compound & space group & system & theory & remark & result \\
\hline
Si dangling bond (backed by two Si and one Ge) with added Cl near the interface of SiO2 on Si0.5Ge0.5(001) strained to Si & - & in the Si0.5Ge0.5, 0.8 Å away from interface 2 & HISS & one site in one model; shallow levels aren't counted; a lower structure may be missing & thermodynamically stable charge state for all Fermi levels in the Si0.5Ge0.5 gap 0.00 e \\
α-cristobalite SiO2(101) with 4.9 NH2 per nm² & - & etch step (*O)2SiF2 + HF(g) → (*O)SiF3 + *OH (HF breaking the Si-O back bond, with a neighbouring group of the surface as the proton's relay; once the site has reacted with 1 HF), 1.63 nm² cell & HSE06-D3(BJ)//r2SCAN+rVV10 with a ωB97M-V cluster correction & not checked against measurements; the surface is metastable, as it has a lower form & adsorption energy E_ads before reaction (negative = exothermic) -0.55 eV; energy of reaction (infinitely separated reactants to product) -0.43 eV \\
the reaction CH2NH2* → CHNH2* + H* on Ni/Si-terminated NiSi(010) (axes b < a < c) & - & - & rev-vdW-DF2 & this method missed its lab check & Ea from the adsorbed reactant 1.43 eV \\
clean Si(001)-(2×1) surface & - & band of the antisymmetric deformation of CH3 bonded to Si (2 modes per cell) at the reacting site after the step SiH3CH3(g) → SiH2CH3* + H* (at the two atoms of one dimer (bare Si and bare Ge)), 2.4 nm² surface cell & DFT-PBEsol & not checked against measurements; the product may have lower forms & absolute IR intensity A per cell (E-field perpendicular to the surface) 4.9 km/mol \\
reaction 5 Ti(N(CH3)2)4(g) + 3 SiH3N(CH3)2(g) → Ti5Si3(s) + 23 CH3NCH2(g) + 16 H2(g) & - & - & ωB97M(2) with measured sublimation enthalpies and rev-vdW-DF2's formation energy of the solid & the same calculation in ωB97M-V missed its lab check & enthalpy change of the reaction at 298 K 26.39 eV \\
ZrO2:Ce (Pca2₁, Ce on 6.25% of cation sites) & - & (001) film, biaxial strain ε = +2%, one Zr30Ce2O64 quasirandom cell, lowest-lying unconstrained +P to −P path found, 32 f.u. & r2SCAN+rVV10 & - & volume per cation at the transition state 35.57 Å³; computed VBM–CBM gap (at the transition state) 2.35 eV \\
β-ZrF4 (100) facet & - & reaction Zr(OH)3* + F* + H2O(g) → Zr(OH)4* + HF(g) at a top Zr atom (originally bonded to 6 F), 1.54 nm² supercell & RPBE//r2SCAN+rVV10 & not checked against measurements & ligand-uptake reaction energy 0.61 eV \\
hydroxylated anatase TiO2(001), with 4.7 terminal OH per nm² & - & surface O atom (bonded to H and Ti, and to Mg of the adsorbate; donating an H bond to O; 0.3 Å below the adsorbate-free surface's top heavy atom; one of 2 alike) beside the adsorbed product of the step O-H* + MgCp2 → O-Mg(C5H5)* + CpH, coverage 0.78 per nm² & r2SCAN+rVV10 & the real surface's full reconstruction is left out; the product may have lower forms & length of the O–H bond 1.01 Å; length of the O–Ti bond 1.85 Å; substrate–adsorbate bond distance d(O–Mg) 2.17 Å; H···O distance as donor D in D–H···O 1.55 Å \\
monoclinic hafnium oxide & - & In-for-Hf substitution adjacent to a Zr-for-Hf substitution, charge 0, spin 1/2, about C1 symmetry, nucleus: Hf with 7 O at 2.05 to 2.24 Å, 2.11 Å from the atom with the most spin & DD-PBE0 on HSE06 geometries & - & local spin population from Voronoi analysis -0.007 electrons \\
polar orthorhombic (Pca21) ZrO2 with Ca on 6.25% of the cation sites and compensating vacancies on 3.12% of the O sites & - & Zr30Ca2O62 SQS (one configuration), (001) film strained biaxially by +2%, collective polarization reversal, anions crossing the cation planes, Pbcm-mediated & r2SCAN+rVV10 & not checked against measurements; the polar phase is strongly distorted & ferroelectric switching energy barrier 151.4 meV per formula unit; ΔE(reversed − initial), same dopant site occupancy 4.3 meV per formula unit; Psp (half the switching charge along c) 75.1 μC/cm² \\
bare Rh(111) & - & band of the rock of CH3 bonded to O (2 modes per cell) at the reacting site before the step OMe* → O* + CH3* (earlier: OMe is adsorbed alone), 1.0 nm² cell & DFT-PBEsol & not checked against measurements & absolute IR intensity A per cell (E-field perpendicular to the surface) 0.0 km/mol \\
zinc blende GeSi & F-43m & missing Si atom adjacent to interstitial H, chemically ordered alloy, total spin moment of 0 μ_B in the +1 charge state and 1 μ_B in the 0 charge state & HISS & such values missed their lab check & Franck–Condon relaxation energy in charge state +1 after a vertical transition from charge state 0 0.16 eV; Huang–Rhys factor in charge state +1, starting from the geometry of charge state 0 14; effective phonon energy at charge +1, +1/0 configuration coordinate 12 meV; Franck–Condon relaxation energy in charge state 0 after a vertical transition from charge state +1 0.06 eV; Huang–Rhys factor in charge state 0, starting from the geometry of charge state +1 4.7; effective phonon energy at charge 0, +1/0 configuration coordinate 12 meV \\